First-principles data

HfO₂(001) (monoclinic, hydroxylated, bridging OH at 7.6 nm⁻²), Zn atom (in C2H5Zn; bonded to C, and to 3 O of the surface) of the adsorbed product of the step O-H* + ZnEt2 → O-ZnEt* + C2H6, at a coverage of 0.95/nm² | r2SCAN ΔSCF on r2SCAN+rVV10 geometries (remark: its lab check passed, but had no case like this; its calibration, in a metal, may not carry over; the product may have lower forms) | Zn 2p3/2 core ionization energy (relative to the vacuum level of the surface with no adsorbate, calibrated using one experimental peak) 1026.36 eV
ZnO(0001) (wurtzite, hydroxylated, 5.6 bridging OH/nm²), surface Zn atom (bonded to 4 O, and to O of the adsorbate; 1.2 Å below the adsorbate-free surface's top heavy atom; one of 2 alike) beside intact adsorbed hexafluoroacetylacetone (enol), at a coverage of 0.92/nm² | PBEsol ΔSCF on r2SCAN+rVV10 geometries (remark: its lab check passed, but had no case like this; the slab has an unscreened polarization field; the slab's own field lowers the top's lines by roughly 0.2 eV against the substrate's; its calibration, in a metal, may not carry over; a bond of the surface opens) | Zn 2p3/2 core ionization energy (relative to the vacuum level of the surface with no adsorbate, calibrated using one experimental peak) 1024.21 eV
bare zinc-blende ZnS(110), surface Zn atom (bonded to 3 S, and to N of the adsorbate; 0.2 Å below the adsorbate-free surface's top heavy atom) beside intact adsorbed pyridine, coverage 0.82 per nm² | PBEsol ΔSCF on r2SCAN+rVV10 geometries (remark: its lab check passed, but had no case like this; its calibration, in a metal, may not carry over) | Zn 2p3/2 core ionization energy (relative to the vacuum level of the surface with no adsorbate, calibrated using one experimental peak) 1026.97 eV
bare Cu(110), Zn atom (in C2H5Zn; bonded to C, and to 5 Cu of the surface) of the adsorbed product of the step ZnEt2 → ZnEt* + Et*, coverage 0.93 per nm² | r2SCAN ΔSCF on r2SCAN+rVV10 geometries (remark: its lab check passed, but had no case like this; its calibration, in a metal, may not carry over; the product may have lower forms) | Zn 2p3/2 BE (vs. EF, one-point calibration to experiment) 1021.04 eV
pristine aluminum (111) substrate, Zn atom (bonded to 7 Al of the surface) of the adsorbed product of the step ZnEt* → Zn* + Et* (earlier: ZnEt2 dissociates at its bond to Et), at a coverage of 0.91/nm² | RPBE ΔSCF on r2SCAN+rVV10 geometries (remark: its lab check passed, but had no case like this; its calibration, in a metal, may not carry over; the product may have lower forms) | Zn 2p3/2 BE (vs. EF, one-point calibration to experiment) 1021.59 eV